Calculated properties

PBEsol gives MgZr6Sn (space group P-6m2, #187) an enthalpy of formation of -0.2 eV per atom.

r²SCAN+SOC predicts that Hg2Zn3S2Te3 (space group R3m, #160) (remark: doubtful: it includes the strain energy of another functional's geometry) has an enthalpy of formation of -0.4 eV per atom.